| Formula | Space group | Theory | Remark | Energy of formation [eV/atom] |
|---|---|---|---|---|
| Mg4IrCuSn2 | P-6m2 | LAK | doubtful: it includes the strain energy of another functional's geometry | -0.23 |
| Ta2HfAsP2 | Amm2 | r²SCAN+SOC | - | -0.94 |
| SnPbC2Si8 | P1 | r2SCAN | - | 0.33 |
| Cs3Cl2I | P-3m1 | HSE06 | - | -1.96 |
| ordered Ta0.5Nb0.5Mn | P4/mmm | RPA@PBEsol | doubtful: it includes the strain energy of another functional's geometry | -0.21 |
| Sr2Pd2Au2SiGe3 | C2 | LDA | - | -0.66 |
| Hf2AlN MAX phase | - | r²SCAN+rVV10 | - | -1.26 |
| SiBiSe3 | P-31m | LDA | - | -0.38 |
| rubidium tellurate | I-42m | LDA | - | -1.52 |
| Ti3Ni | P4/mmm | rMS-RPBEl | - | -0.20 |
| Cu2ZnGeS3Te | Cm | PET-MAD-S 1.6 (machine-learned potential) | - | -0.47 |
| Ga2TeSe2 | Cm | LDA | - | -0.37 |